Computed values

formula	system	functional	remark	result
face-centered cubic Ba	-	DFT-PBEsol	the lattice has imaginary phonons at 295 K in one or more functionals	lattice constant a 6.161 Å
F_O in amorphous In-Ga oxide (In:Ga = 1:5)	-	hybrid DFT (HSE06)	a learned potential made the glass; not checked against measurements; some of its traps are shallow in r2SCAN, and may ionise in a larger cell	standard deviation over sites of the transition level (+1/-1) 0.27 eV
amorphous InGaZnO4 of low density (5.53 g/cm³)	In atom (bonded to 5 O; 3.57 Å from the defect) at an O vacancy holding one H (charge -1; as H on metal; the missing O was bonded to 2 In and 1 Zn; nearest metals In at 2.0 Å, In at 2.1 Å, Zn at 2.7 Å, Zn at 3.5 Å and In at 3.6 Å)	DFT (r2SCAN)	such values missed their lab check, which had only other elements; a learned potential made the glass; it may ionize in a larger cell; metals trap two of the electrons, and in HSE06 such forms are almost never as stable as charge +1; the sign means little, as η is near 1	quadrupole coupling C_Q of ¹¹⁵In 383 MHz; field-gradient asymmetry η 0.93
an isolated pair of neutral Nb and Os atoms	lowest electronic state found, relative to the separate atoms	scalar-relativistic PBE0	not checked against measurements; lacks spin-orbit coupling, which matters here	interaction energy (1.8 Å apart) -3.112 eV; interaction energy (2 Å apart) -4.415 eV